Computed values

hexagonal tantalum lead selenide (TaPbSe2) (P-6m2) (-2% axial strain in the [11-20] direction) was studied in DFT (LDA), where its average DOS within approximately ±0.2 eV of the Fermi level equals 0.402 states/eV per atom, its mean Fermi velocity ⟨vF⟩ equals 5.097 10⁵ m/s and its σ (uniaxial, tension positive) equals -2.691 GPa.

Within DFT-PBEsol, cubic barium strontium iridium oxide (Ba2SrIrO6) (Fm-3m) (remark: not the ground state; doubtful) is found to have an average DOS within approximately ±0.2 eV of the Fermi level of 0.356 states/eV per atom.

ScHf5 (P-62m) was studied in DFT (r2SCAN), where its average DOS within approximately ±0.2 eV of the Fermi level equals 0.619 states/eV per atom.

Within rev-vdW-DF2, monoclinic Ge1 S1 Se1 (C2/m) is found to have an average DOS within approximately ±0.2 eV of the Fermi level of 0.147 states/eV per atom, a GH of 19.85 GPa, a VRH-averaged elastic modulus E of 50.49 GPa and a Poisson's ratio (Hill) of 0.272.